First-principles data

When HfSn₃O₈ (Pmmm) is calculated with DFT (r2SCAN), the K_0 is 212 GPa.

When NaAl₄W₃Re₄O₂₇ (Pmc2₁) is calculated with DFT (r2SCAN), the E_f is -2.31 eV atom⁻¹.